Computed values

Q: What does DFT-PBEsol give for the neutral Sb vacancy ($\mathrm{V_{Sb}}$) (site 1 of 4) in Ga$_{5}$Al$_{2}$Sb$_{7}$ (P1, No. 1) (28-atom supercell, referenced to the pure elements)?
A: The formation energy is 3.00 eV.

Q: What does DFT-PBEsol give for lacunar spinel V$_{4}$GeSe$_{8}$(001) (slab thickness = 5.0 Å)?
A: The net magnetic moment is 0.28 μB per atom.